When Zn_Si-Cr_i in Si (charge -1, spin 5/2, about C3v symmetry, nucleus: Cr with 1 Zn at 2.48 Å and 9 Si at 2.51 to 2.78 Å, part of the defect and with the most spin) is calculated with HSE06 (remark: not checked against measurements), the quadrupole coupling eQVzz/h of ⁵³Cr is 5.46 MHz and the field-gradient asymmetry η is 0.00.

We ran LAK on r2SCAN geometries on an O atom (bonded to 1 In, 1 Ga and 1 Zn; 3.83 Å from the defect) at an O vacancy holding two H (charge +2; as one H on metal and a hydroxyl; the missing O was bonded to 2 In and 1 Ga; nearest metals Ga at 1.7 Å, In at 2.3 Å, In at 2.9 Å, In at 3.3 Å and Zn at 3.4 Å) in non-crystalline In–Ga–Zn oxide with [In]:[Ga]:[Zn] = 3:1:1 (remark: such values missed their lab check; a learned potential made the glass; includes a lasting rearrangement of the glass) and found that its quadrupole coupling C_Q of ¹⁷O is 4.87 MHz.

We ran r2SCAN with semicore states on an In atom (bonded to 6 O at 2.12 to 2.24 Å) in amorphous In-Ga-Zn oxide (In:Ga:Zn = 1:3:6) (defect-free, quenched sample 5) (remark: such values missed their lab check, which had only other elements; a learned potential made the glass) and found that its quadrupole coupling C_Q of ¹¹⁵In is -92 MHz.

We ran r2SCAN on the Ti_Co-N_i pair in Co (space group Fm-3m) (108-site cell, d_pair = 3.08 Å, 3 host neighbors in common, CN(N–Co) = 6) and found that its magnetic moment of Ti is 0.72 μB and its magnetic moment of N is 0.02 μB.

We ran r2SCAN on an In atom (bonded to 6 O; 2.83 Å from the defect) at interstitial H (charge -1; as H on metal; nearest metals Zn at 1.7 Å, In at 1.8 Å, In at 2.8 Å, In at 2.8 Å and Ga at 3.4 Å) in non-crystalline In–Ga–Zn oxide with [In]:[Ga]:[Zn] = 3:1:2 (remark: not checked against measurements; a learned potential made the glass; usually not the lowest form at this charge; without the cell's charged background, about 0.2 eV higher per unit of positive charge; with the core hole its sign may differ) and found that its initial-state In 1s binding-energy shift (relative to its element's mean in the defect-free film) is 0.13 eV and its initial-state In 1s binding-energy shift (relative to the same atom without the defect) is 0.01 eV.

We ran r2SCAN ΔSCF on r2SCAN+rVV10 geometries on a C atom (bonded to O and 3 C; one of 4 alike) of intact adsorbed Hf(OtBu)4 on pristine copper (111) substrate (coverage 0.67 × 10¹⁴ cm⁻²) (remark: not checked against measurements; a charge-transfer final state, so the main line may lie higher) and found that its core-level C 1s binding-energy shift (relative to C bonded to O and 3 C in gaseous Hf(OtBu)4, after adding the adsorbate-free surface's work function) is -0.20 eV and its final-state (screening) part of the C 1s shift (relative to C bonded to O and 3 C in gaseous Hf(OtBu)4, after adding the adsorbate-free surface's work function) is -1.38 eV.

When Ga_Al-Li_Al in AlN (charge 0, spin 1, about Cs symmetry, nucleus: N with 3 Al at 1.83 to 1.86 Å and 1 Li at 1.90 Å, 3.4 Å from the atom with the most spin, mean of 2 alike) is calculated with PBEsol on HSE06 geometries, the isotropic ¹⁴N hyperfine coupling a is 2.46 MHz, the axial ¹⁴N hyperfine coupling b (A∥ = a + 2b) is 3.07 MHz, the quadrupole coupling eQVzz/h of ¹⁴N is -0.62 MHz and the net spin on the atom (in its Voronoi cell) is 0.145 electrons.

We ran LC-ωPBE-D3(BJ)/SMD//B3LYP-D4 on the aqueous reaction H2O + C6H8O3Si (SMILES O[Si](O)(O)c1ccccc1) → Si(OH)4 + C6H6 (SMILES c1ccccc1) (in pure water, 1 M undissociated molecules, continuum solvation only) (remark: checked against only a few measurements) and found that its Gibbs energy of reaction at 25 °C is -105.0 kJ/mol.

When a Zn atom (bonded to 4 O; to 3 O without the defect; 3.70 Å from the defect) at an O vacancy holding two H (charge +2; as one H on metal and a hydroxyl; the missing O was bonded to 2 In and 1 Zn; nearest metals Zn at 1.9 Å, In at 2.0 Å, In at 2.0 Å, In at 3.2 Å and Zn at 3.9 Å) in amorphous In-Zn oxide (In:Zn = 1:2) is calculated with HSE06 on r2SCAN geometries (remark: such values missed their lab check; a learned potential made the glass), the quadrupole coupling C_Q of ⁶⁷Zn is 43.5 MHz.

When oxygen vacancy with incorporated nitrogen near the interface between amorphous Al2O3 and the amorphous InGa3Zn2O8 beneath it (depth in a-Al2O3 = 5.2 Å, relative to interface 1) is calculated with HISS (remark: one site in one model; a metastable level in HSE06; the defect moves or rebonds away from this site; includes a wider rearrangement of the stack; the same calculation in HSE06 missed its lab check), the transition level above valence band of amorphous InGa3Zn2O8 (+5/+4) is 2.63 eV.

When a Ge dangling bond (backed by three Ge) with P in place of the Ge near the interface of GeO2 on Ge(001) (0.8 Å into the Ge from interface 1) is calculated with r2SCAN (remark: one site in one model; shallow levels aren't counted), the stable charge across the gap of Ge is 0.00 e.

We ran RPBE//r2SCAN+rVV10 on the reaction H(g) + H* → H2(g) (abstraction by a radical) at a surface N atom on InN(000-1) surface with hydrogen adatoms (θ(H) = 3/4, in-plane cell area 1.30 nm²) (remark: not checked against measurements) and found that its adsorption energy before reaction (negative if bound) is 0.05 eV, its reaction energy (from the separated reactants to the separated products) is -0.05 eV, its reaction energy (from the separated reactants to the adsorbed products, before desorption) is -0.02 eV and its desorption energy of the gaseous product is -0.03 eV.

When the product complex for the gas-phase silylation reaction TaBr5 + Si2Cl6 → Ta(SiCl3)Br4 + SiBrCl3 (multiplicity = 1) is calculated with ωB97X-D3(BJ), the Ta-Br distance (bond that the reaction breaks) is 4.32 Å, the Ta-Br Mayer bond order (bond that the reaction breaks) is 0.03, the Si-Si distance (bond that the reaction breaks) is 4.33 Å, the Si-Si Mayer bond order (bond that the reaction breaks) is 0.00, the Ta-Si distance (bond that the reaction forms) is 2.57 Å and the Ta-Si Mayer bond order (bond that the reaction forms) is 0.87.

When the gas-phase dissociative ionization e⁻ + MnCp(C2Me2)(CO) → Mn(C2Me2)(CO)⁺ + Cp + 2 e⁻ (C2Me2: 2-butyne) is calculated with ωB97M-V//ωB97X-D3(BJ) (remark: not checked against measurements; a ground state's spin is unsure), the thermochemical threshold energy at 0 K is 8.93 eV.

When a free-standing HfO2 slab (parent phase: polar orthorhombic Pca21, orientation: (011), cation layers: 8) (substitutions of 2 N for 3 O on both sides, 1 per 37 Å² cell on each, polar c-axis) is calculated with r2SCAN+rVV10 (remark: not checked against measurements), the vacuum level at the polarization's positive face minus that at its negative face is -0.70 eV.

When a vacancy on an As site with N incorporated, near the interface of Al2O3 on In0.5Ga0.5As(001) with As termination (1.1 Å below the upper Al2O3/As-terminated In0.5Ga0.5As(001) interface (interface 1), in the In0.5Ga0.5As) is calculated with HISS (remark: one site in one model; not checked against measurements), the passivation reaction energy (negative if exothermic) exchanging atoms with N2 molecules (Fermi level at mid-gap of In0.5Ga0.5As) is -0.17 eV and the passivation reaction energy (negative if exothermic) from NH3, releasing 3/2 H2 (Fermi level at mid-gap of In0.5Ga0.5As) is 1.06 eV.

When As_Ga-C_As in GaAs (charge +1, C3v symmetry, local vibrational mode: the 2nd highest of 2, mainly a stretch of As-C) is calculated with r2SCAN, the harmonic wavenumber is 494 cm-1, the harmonic wavenumber (64-site cell, one k-point) is 474 cm-1 and the harmonic wavenumber (¹³C in place of ¹²C at the defect's C) is 475 cm-1.

When K_Ni in NiSi (space group Pnma) (chemical potentials bounded by the elemental phases or spontaneous vacancy formation, competing compounds not considered) is calculated with PBEsol on r2SCAN geometries (remark: not checked against measurements), the solution energy (Ni-rich, K from bulk K) is 7.34 eV and the solution energy (Si-rich, K from bulk K) is 6.16 eV.

When α-Ga2O3 (R-3c) with Si on 1.56% of the Ga sites (6.5×10²⁰ cm⁻³) (periodic array of neutral dopants, at the undoped r2SCAN lattice, no spin-orbit coupling) is calculated with TASK on r2SCAN geometries (remark: not checked against measurements), the band velocity relative to the undoped band's (corrected for the array's band folding, at the Fermi surface) is 1, the spectral weight kept by the unfolded band (at the Fermi surface) is 99 %, the share of the band on Si (at the Fermi surface) is 0.4 % and the share of the band on the replaced atom before doping (at the Fermi surface) is 0.9 %.

We ran HSE06 on O interstitial near the amorphous HfO2/amorphous InGa3Zn2O8 interface (1.1 Å into amorphous InGa3Zn2O8 from interface 1, bonded to 1 Hf + 1 O at charge +2 and to 1 Ga + 1 Hf + 1 In at charge -2) (remark: one site in one model; this method missed its lab check) and found that its isotropic O-17 hyperfine coupling of the atom with the most spin (charge state +2) is -45.3 MHz.

We ran transition-state theory on PBEsol with r2SCAN+rVV10's prefactor on a single antimony adatom on a bare InAs(110) surface (remark: the same calculation in r2SCAN+rVV10 missed its lab check on barriers; the prefactor is assumed, and may be tenfold off) and found that its rate per path of hopping in the easiest direction (25 °C) is 1.8e+08 s⁻¹, its rate per path of hopping in the easiest direction (100 °C) is 1.2e+09 s⁻¹, its rate per path of hopping in the easiest direction (250 °C) is 1.1e+10 s⁻¹ and its rate per path of hopping in the easiest direction (400 °C) is 3.9e+10 s⁻¹.

When a Zn atom (neighbours O at 1.91, 1.94 and 1.96 Å; H at 1.67 Å; nearest metal Zn at 2.76 Å; 1.67 Å from the defect) at interstitial H (charge -1; as H on metal; nearest metals Zn at 1.7 Å, Zn at 1.7 Å, Zn at 1.9 Å, Zn at 3.1 Å and Zn at 3.2 Å) in amorphous In-Zn oxide (In:Zn = 1:5) is calculated with HSE06 on r2SCAN geometries (remark: such values missed their lab check; a learned potential made the glass; usually not the lowest form at this charge; the sign means little, as η is near 1), the quadrupole coupling C_Q of ⁶⁷Zn is 12.5 MHz and the field-gradient asymmetry η is 0.97.

When a freestanding HfO2 membrane with (-111) faces and 6 cation layers, derived from the monoclinic P21/c polymorph (2 substitutional In (Hf site, second cation layer) and 1 V_O per 44 Å² supercell, clean slab) is calculated with LDA on r2SCAN+rVV10 geometries (remark: not checked against measurements; includes a move of the O vacancy to the surface), the solution energy (taking up bixbyite In2O3 and giving off monoclinic HfO2) is 0.725 eV per In and the change on doping in the vacuum-level step (face near the dopants minus far face) is -0.75 eV.

We ran DLPNO-CCSD(T)/CBS//B3LYP-D4 plus ωB97M-V/SMD solvation with no outer waters on the addition of C7H6O3 to [WO3(OH)]⁻ in water to give [WO2(C7H4O3)(OH)(H2O)]⁻ (ligand, in any protonation state: salicylate) (remark: not checked against measurements, and ωB97M-V/SMD's mean absolute error on binding constants is 9.3 log units) and found that its log10 of the equilibrium constant at 25 °C is 1.5.